{"formula": "Ge7Si5", "sg": "Cm", "xc": "r²SCAN", "cell length a [Å]": 17.15, "lattice parameter b [Å]": 3.937, "c-axis lattice parameter [Å]": 7.876, "ρ_calc [g/cc]": 4.163, "⟨dNN⟩ [Å]": 2.388, "conventional unit-cell parameter β [deg]": 103.3}
{"formula": "Tb4FeGa6Ge6", "sg": "Im-3m", "xc": "GGA-PBE", "cell length a [Å]": 8.630}